Computed values

We ran HSE06 hybrid DFT on BaCu₈P₄ (space group P1̄, triclinic) and found that its near-Fermi-level density of states (DOS, window half-width ≈ 0.4 eV) is 0.233 states/eV per atom.
When the (10-10) surface of MgHf2Pt4Zn (space group R-3m) (6.5 Å film) is calculated with HISS, the calculated band-gap energy is 0.00 eV.
We ran HSE06 hybrid DFT on the (1 0 0) surface plane of Mg₂ScCu (space group I4/mmm, tetragonal) (11.1 Å film) (remark: doubtful) and found that its near-Fermi-level density of states (DOS, window half-width ≈ 0.2 eV) is 0.488 states/eV per atom.
We ran HSE06 hybrid DFT on the (0 1 0) surface plane of MgCd₂S₃ (space group Cmc2₁, orthorhombic) (7.1 Å film) and found that its valence band maximum below the vacuum level is 6.77 eV.
When a neutral Co-site vacancy (V_Co) (next to 1 Al and 7 Ga) in Co₆Ga₅Al (space group Cmmm, orthorhombic) (36-atom cell, from the pure elements) is calculated with HSE06 hybrid DFT (remark: doubtful: it includes the strain energy of another functional's geometry), the formation energy is -0.07 eV.
When Bi on the As site (Bi_As) in La₂Pt₃As (space group Fmmm, orthorhombic) (1 in 6) is calculated with DFT (PBEsol), the near-Fermi-level density of states (DOS, window half-width ≈ 0.4 eV) is 0.503 states/eV per atom.
We ran DFT (PBEsol) on Fe₅Ge₃ (space group P6₃/mcm, hexagonal) and found that its near-Fermi-level density of states (DOS, window half-width ≈ 0.4 eV) is 0.946 states/eV per atom, its DOS spin polarization near E_F is -56.63 % and its maximum spin magnetic moment on a single atom is 2.028 μB. In the lab, Fe5Ge3 (B8_2, P63/mmc) shows an ordered moment of 1.3 μB (for Fe, 0 K, 2a site).
We ran r²SCAN+rVV10 on HfMn₂O₃ (space group P6̄2c, hexagonal) and found that its V/N is 11.5 Å³ per atom.
We ran WC on HfZrSe₂H₄ (space group Pm, monoclinic) and found that its formation energy referenced to the R3m phases of HfSeH₂ and ZrSeH₂ is -0.383 meV atom⁻¹.
When a neutral Ga-site vacancy (V_Ga) (site 1 of 3) in Sr₂ZnGa₄Al₃ (space group P4̄m2, tetragonal) (30-atom cell, from the pure elements) is calculated with r²SCAN+SOC (remark: doubtful: it includes the strain energy of another functional's geometry), the formation energy is 1.19 eV.
When ZnCd₂In₃P₃Se₃ (space group Cm, monoclinic) is calculated with DFT (PBEsol), the average nearest-neighbor distance around Cd (CN = 4) is 2.616 angstrom and the average nearest-neighbor distance around Zn (CN = 4) is 2.442 angstrom.
When FeZn13 (space group C2/m) is calculated with DFT (PBEsol), the near-Fermi-level density of states (DOS, window half-width ≈ 0.4 eV) is 0.284 states/eV per atom.
We ran r²SCAN+SOC on the (1 0 0) surface plane of LaRh₂P₂ (space group P4/nmm, tetragonal) (8.3 Å film) and found that its surface energy σ is 1.10 J/m2.
When Tl on the Pb site (Tl_Pb) (site 1 of 4) in Pb₄Sn₂S₃Se₃ (space group Cm, monoclinic) (12.5% Tl) is calculated with DFT-LDA, the calculated maximum gap around the Fermi energy is 0.312 eV and the calculated HOMO-LUMO gap is 0.000 eV.
When the (1 1 0) surface plane of CoCr₂Te₄ (space group C2/m, monoclinic) (11.2 Å film) is calculated with DFT (PBEsol), the E_vac − E_F is 4.64 eV.
We ran mBEEF on the (101̄0) surface plane of MgVN₂ (space group R3̄m, rhombohedral) (4.2 Å film) (remark: doubtful) and found that its magnetization M is 0.35 μ_B/atom.